Simulation summary

Calculations on Sr<sub>2</sub>WO<sub>5</sub> (#12) with DFT (PBEsol) yield a mean distance from the Sr site to its first shell of neighbours of 2.444 Å.